Computed values

## BaSrCa2Pt in P4/mmm, neutral B interstitial, 30-atom cell
HSE06 results
DOS within ~0.4 eV of EF: 0.663 states/eV per atom